Calculated properties

r2SCAN meta-GGA predicts that a Pd_{Ag} center in SnZnAg2S4 in I-42m, tetragonal (1/8 substitution) has a total spin magnetic moment of the cell of 1 μB and a maximum site-projected spin moment of 0.469 μB.
HISS predicts that a V_{Ir}^{0} center in Al3IrTa2 in P6_3/mmc, hexagonal (36-atom simulation cell) has an electronic density of states near the Fermi level (within about 0.4 eV) of 0.422 states/eV per atom.
HSE06 hybrid DFT gives an Au_{Ni} center in CuAl2-type NiTa2 in I4/mcm, tetragonal (1/8 substitution) a substitutional energy of 0.8 eV.
r²SCAN+SOC gives the (110) face of RhZr3N in Cmcm, orthorhombic (d_slab = 12.5 Å) a computed VBM–CBM gap of 0.0 eV.
DFT (PBEsol) gives Y2PTe in Cmcm, orthorhombic an electronic density of states near the Fermi level (within about 0.4 eV) of 0.383 states/eV per atom.
rVV10 predicts that a 2D sheet of ScLiI4 in C2/m, monoclinic (2 layers thick) has a cleaving energy of 0.3 J/m^2.
MS0 predicts that the (100) face of MgRb2HF3 in Immm, orthorhombic (d_slab = 10.1 Å) (remark: doubtful: it includes the strain energy of another functional's geometry) has a surface energy σ of 0.4 J/m^2.
r2SCAN meta-GGA gives the (110) face of ULi4O5 in I4/m, tetragonal (d_slab = 18.9 Å) a computed VBM–CBM gap of 2.3 eV.
r²SCAN+rVV10 gives a Zn_{Cu} center (4-fold site) in Al2Cu9Sr3 in C2/m, monoclinic (1/18 substitution) an electronic density of states near the Fermi level (within about 0.4 eV) of 0.426 states/eV per atom.
DFT (PBEsol) predicts that the (100) face of NiCoGe in Pmc2_1, orthorhombic (d_slab = 9.4 Å) has an E_vac − EF of 4.9 eV.
MACE-MPA-0 (machine-learned potential) gives Sc4Cu3AgO8 in R-3m an arithmetic mean of the Voigt and Reuss shear moduli of 39.18 GPa, a Hill Young's modulus EH of 106.9 GPa, a C11 of 196.6 GPa, a C12 of 72.39 GPa, a C13 of 88.17 GPa and a C33 of 319.9 GPa.
HSE06 hybrid DFT predicts that ordered BaSe0.8Te0.2 in I4/m, tetragonal has a computed VBM–CBM gap of 2.7 eV.